According to transition-state theory on r²SCAN+rVV10, the reaction O-H* + TiCl4 → O-TiCl3* + HCl at a full inhibitor layer of acetic acid (bound by AcOH + OH* → C2H3O2* + H2O; 3.4 per nm²), less one molecule per cell, on amorphous SiO2 surface bearing 4.1 OH groups per nm² (cell footprint 1.45 nm², gas pressure set to 10 Pa) (remark: not checked against measurements; one patch of a glass that a learned potential made; the slab has a lower form; with estimated vibrations) has a log10 of the rate constant of desorption of the gaseous product in s⁻¹ (250 °C) of 11.2 and a log10 of the reaction probability per collision (250 °C) of -4.5.